Simulation summary

Na₂UTe₂O₁₀ (C2/m), neutral oxygen-site vacancy (site 4 of 5), 30-atom supercell, referenced to the pure elements / SevenNet-0 (machine-learned potential) / defect formation enthalpy ΔHf: 1.5 eV
Mg₃CdSn₂O₆ (Pm), neutral native magnesium interstitial, 24-atom supercell, referenced to the pure elements / r2SCAN+D3(BJ) / defect formation enthalpy ΔHf: -1.1 eV
FeMnAl2 (P4/mmm), neutral Fe-on-Mn antisite, 32-atom cell, from the pure elements / SCAN+rVV10 (remark: doubtful: it includes the strain energy of another functional's geometry) / defect formation enthalpy ΔHf: -2.0 eV
BiGaO₃ (Cm), neutral gallium on the bismuth site, 30-atom supercell, referenced to the pure elements / PET-OMat-S (machine-learned potential) / defect formation enthalpy ΔHf: 0.1 eV
RbNaO (P4/nmm), neutral rubidium-site vacancy, 24-atom supercell, referenced to the pure elements / DFT-LDA (remark: doubtful: it includes the strain energy of another functional's geometry) / defect formation enthalpy ΔHf: 2.2 eV
Au₈Cu₃ (C2/m), neutral copper-site vacancy (next to 12 Au), copper-rich, 33 atoms/cell / r2SCAN+SOC (remark: doubtful: it includes the strain energy of another functional's geometry) / defect formation enthalpy ΔHf: 0.5 eV
Ta₅NbW₆ (Immm), neutral tantalum-site vacancy (site 1 of 3), 24-atom supercell, referenced to the pure elements / r2SCAN meta-GGA / defect formation enthalpy ΔHf: 5.2 eV
In₆PAs₃Sb₂ (P4̄m2), neutral arsenic on the antimony site, 24-atom supercell, referenced to the pure elements / HSE06 hybrid DFT (remark: doubtful: it includes the strain energy of another functional's geometry) / defect formation enthalpy ΔHf: -0.3 eV
Pb₇S₅Se₂ (I4/mmm), neutral sulfur on the selenium site, 28-atom supercell, referenced to the pure elements / r2SCAN meta-GGA / defect formation enthalpy ΔHf: 0.0 eV
CoPtSe₄, neutral cobalt-site vacancy in a sheet, 36-atom supercell, referenced to the pure elements / DFT (PBEsol) / defect formation enthalpy ΔHf: 1.9 eV
Si₄C₃Ge (Pmc2₁), neutral silicon-site vacancy (next to 3 C), 32-atom supercell, referenced to the pure elements / r2SCAN+D3(BJ) / defect formation enthalpy ΔHf: 3.8 eV
Pb₈Se₃Te₅ (Pmm2), neutral tellurium-site vacancy (site 1 of 3), 32-atom supercell, referenced to the pure elements / DFT-LDA (remark: doubtful: it includes the strain energy of another functional's geometry) / defect formation enthalpy ΔHf: 2.3 eV
HfTi₃Si₄ (Pmc2₁), neutral hafnium-site vacancy, 32-atom supercell, referenced to the pure elements / PET-MAD-S 1.6 (machine-learned potential) / defect formation enthalpy ΔHf: 3.2 eV
Cd3Sn3WO12 (R3), neutral Cd-on-Sn antisite, 38-atom cell, from the pure elements / AM05 (remark: doubtful: it includes the strain energy of another functional's geometry) / defect formation enthalpy ΔHf: 4.8 eV
V₅P₃ (P6₃/mcm), neutral phosphorus on the vanadium site (8-fold site), phosphorus-rich, 32 atoms/cell / r2SCAN meta-GGA / defect formation enthalpy ΔHf: 1.9 eV
Si6C5Ge (P-4m2), neutral Si vacancy (site 1 of 3), 48-atom cell, from the pure elements / DFT (PBEsol) (remark: doubtful: a label or description may not fit the structure that was computed) / defect formation enthalpy ΔHf: -2.0 eV
CoBiAsO₅ (P1̄), neutral oxygen-site vacancy (site 1 of 5), 32-atom supercell, referenced to the pure elements / r2SCAN+rVV10 / defect formation enthalpy ΔHf: 2.7 eV
TiSnS₂Se₂ (P3m1), neutral titanium-site vacancy (site 2 of 2), 48-atom supercell, referenced to the pure elements / PET-OMAD-S+D3(BJ) (machine-learned potential) (remark: doubtful: the cell, or its vacuum, may be too small for this result) / defect formation enthalpy ΔHf: 5.8 eV
Ta₃Cr (P4/mmm), neutral tantalum-site vacancy (13-fold site), chromium-rich, 32 atoms/cell / PET-OMat-S (machine-learned potential) / defect formation enthalpy ΔHf: 3.4 eV
NbSi7C8 (P-4m2), neutral Nb vacancy, 64-atom cell, from the pure elements / r2SCAN+D3(BJ)-ATM+SOC / defect formation enthalpy ΔHf: 2.5 eV
Sc₃RhZn₈ (Cm), neutral scandium-site vacancy (next to 1 Rh, 3 Sc and 12 Zn), 36-atom supercell, referenced to the pure elements / SevenNet-0 (machine-learned potential) / defect formation enthalpy ΔHf: 1.8 eV
LaZrNi₂Ge₂ (P3̄m1), neutral nickel on the lanthanum site, 24-atom supercell, referenced to the pure elements / r2SCAN meta-GGA / defect formation enthalpy ΔHf: 4.0 eV
ZnAs2 (I4122), neutral As interstitial, 24-atom cell, As-rich / DFT (PBEsol) / defect formation enthalpy ΔHf: 1.8 eV
Y₅HfN₆ (C2/m), neutral yttrium-site vacancy (site 3 of 3), 36-atom supercell, referenced to the pure elements / AM05 (remark: doubtful: it includes the strain energy of another functional's geometry) / defect formation enthalpy ΔHf: 5.9 eV
Ti₃Nb₂Al₂C₃ (R3̄m), neutral niobium on the aluminum site, 40-atom supercell, referenced to the pure elements / DFT (PBEsol) / defect formation enthalpy ΔHf: 1.7 eV
K₅PtAuO₂ (P4/mmm), neutral potassium-site vacancy (14-fold site), 36-atom supercell, referenced to the pure elements / mBEEF (remark: doubtful: it includes the strain energy of another functional's geometry) / defect formation enthalpy ΔHf: 1.0 eV
Mg₃Pb₄S₃Se₄ (R3m), neutral lead on the magnesium site (site 3 of 3), 42-atom supercell, referenced to the pure elements / optPBE-vdW (remark: doubtful: it includes the strain energy of another functional's geometry) / defect formation enthalpy ΔHf: 1.8 eV
HfZr2O (Pnna), neutral Zr interstitial, 32-atom cell, from the pure elements / r2SCAN+D3(BJ) / defect formation enthalpy ΔHf: 4.3 eV
Mg₂GeO₄ (R3̄), neutral magnesium-site vacancy (site 2 of 2), 42-atom supercell, referenced to the pure elements / HSE06 hybrid DFT (remark: doubtful: it includes the strain energy of another functional's geometry) / defect formation enthalpy ΔHf: 8.8 eV
TaVGe (P4/nmm), neutral germanium on the vanadium site, 24-atom supercell, referenced to the pure elements / BEEF-vdW (remark: doubtful: it includes the strain energy of another functional's geometry) / defect formation enthalpy ΔHf: 1.6 eV
HfZr₄NbN₆ (P3m1), neutral nitrogen-site vacancy (site 1 of 6), 36-atom supercell, referenced to the pure elements / SevenNet-0 (machine-learned potential) / defect formation enthalpy ΔHf: 3.1 eV
Hf₄PdCu (P4/mmm), neutral palladium-site vacancy, 54-atom supercell, referenced to the pure elements / r2SCAN meta-GGA / defect formation enthalpy ΔHf: 2.2 eV